First-principles data

When Al4GaPt3Sr2 (P-4m2, No. 115) is calculated with r2SCAN, the plasma energy is 4.80 eV, the rms electron group velocity at EF is 5.97 ×10⁵ m/s, the ρλ is 13.3 ×10⁻¹⁶ Ω m², the smallest principal plasma frequency is 2.90 eV, the ωp,max is 5.50 eV and the ρ × λ (best axis) is 10.1 ×10⁻¹⁶ Ω m².
We ran r2SCAN on CuS2 (Pa-3, No. 205) and found that its plasma energy is 4.38 eV, its rms electron group velocity at EF is 4.94 ×10⁵ m/s and its ρλ is 12.9 ×10⁻¹⁶ Ω m².